PBEsol gives ordered Ge0.5Si2.5C (space group R3m, #160) a calculated electronic band gap of 0.00 eV.
PBEsol predicts that VSb2 (space group I4/mcm, #140) (-3% biaxial strain in (110), no Poisson relaxation) has a lowest q = 0 optical phonon frequency ν_opt (minus sign if imaginary) of 116.8 1/cm.
rev-vdW-DF2 predicts that SiSb2Se4 (space group R-3m, #166) has a calculated electronic band gap of 0.00 eV.
PBEsol gives Ba2ZnCd3O6 (space group C2) an electron effective mass of 0.24 m0.
r2SCAN+rVV10 gives Co6NbTi (space group P4/mmm, #123) (remark: doubtful) an average volume per atom of 11.9 Å3/atom.
PBEsol+SOC gives NiMn2Si (space group P4/mmm, #123) a net magnetic moment μ of 0.95 μB/atom.
HSE06 gives Ta2TiC2 (space group Immm, #71) an elastic-constant Debye temperature T_D of 483.0 K.
PBEsol gives Ca4Te3O (space group Pm-3m, #221) a mean electronic dielectric constant ε_∞ of 6.590, a directionally averaged long-wavelength refractive index of 2.567 and a Δn (n_e − n_o) of 0.000.
PBEsol predicts that PbSi7C2Ge6 (space group Imm2, #44) (under uniaxial strain of -0.8% in the [001] direction) (remark: without LO-TO splitting) has a highest optical phonon frequency at Γ of 627 1/cm.
HSE06+D3(BJ) gives TiZrGeS6 (space group P3m1, #156) an average volume per atom of 19.2 Å3/atom.
r2SCAN-L gives Sn2ZnLu (space group P4/nmm, #129) (remark: doubtful: it includes the strain energy of another functional's geometry) a ΔE_f of -0.32 eV/atom.
PBEsol gives VGaO4 (space group I-4, #82) a G_Hill of 8.00 GPa, an aggregate Young's modulus Y (VRH) of 18.46 GPa, a C11 of 31.36 GPa, a C12 of -15.89 GPa and a C13 of 5.93 GPa.
PET-MAD-S 1.6+D3(BJ) (machine-learned potential) gives Sc4In2GaN7 (space group R3m) a C44 of 112.1 GPa, a Poisson's ratio (Hill) of 0.251, a polycrystalline P-wave velocity of 7.886 km/s, a v_t (polycrystal) of 4.549 km/s and an elastic-constant Debye temperature T_D of 671.7 K.
evGW0@r2SCAN predicts that Ga2InBP4 (space group R3m, #160) (+1% biaxial strain in (0001), no Poisson relaxation) has a calculated electronic band gap of 0.93 eV.
HSE06 predicts that InGa5AlP7 (space group R3m) has a calculated electronic band gap of 1.98 eV.
LDA gives Rb2TeBr4 (space group I4/mmm, #139) a C33 of 19.97 GPa, a C44 of 8.13 GPa, a Poisson's ratio (Hill) of 0.257, a polycrystalline P-wave velocity of 2.488 km/s, a v_t (polycrystal) of 1.423 km/s and an elastic-constant Debye temperature T_D of 143.3 K.